Calculated properties

revTPSS predicts that monoclinic Sc2GeHfO7 (Cm) (+2% biaxial strain in (001), no Poisson relaxation) (remark: doubtful) has an electron effective mass of 1.55 electron masses.